Simulation summary

1. 4H-silicon carbide (P63mc), pair made of magnesium at the silicon position and a silicon-on-carbon antisite defect, most stable geometry for each charge state: hybrid DFT (HSE06) (remark: not checked against measurements) thermodynamic transition level ε(+3/0) relative to the valence band maximum at a hydrostatic volumetric strain of -1.5% 1.191 eV, thermodynamic transition level ε(+3/0) relative to the valence band maximum at a hydrostatic volumetric strain of +1.5% 1.085 eV, ε(+3/0) − E_VBM at +2% biaxial (001) strain 0.758 eV, (+3/0) charge transition level above the VBM at -1% strain under uniaxial stress along [100], most favorable defect orientation 1.161 eV, (+3/0) charge transition level above the VBM at +1% strain under uniaxial stress along [100], most favorable defect orientation 1.080 eV
2. O vacancy near the Al2O3/In-terminated InP(001) interface, 0.1 Å into the amorphous Al2O3 from interface 1, the upper cation-terminated (001) face of InP against Al2O3, at a site bonded to 1 Al + 2 In, Fermi level at the VBM of InP, against O2 molecules: HISS (remark: one site in one model; includes a wider rearrangement of the stack; not converged with the cell's size; a lower structure may be missing; not checked against measurements) formation energy, charge state +2 3.49 eV